Calculated properties

PBEsol on HSE06 geometries run on monoclinic HfO2 in P21/c, V_O-Ca_Hf, charge -1, spin 1/2, on the O site with 3 Hf at a mean 2.08 Å, about C1 symmetry, nucleus: Hf with 6 O at 2.04 to 2.23 Å, 3.44 Å from the atom with the most spin finished: local spin population from Voronoi analysis = 0.224 electrons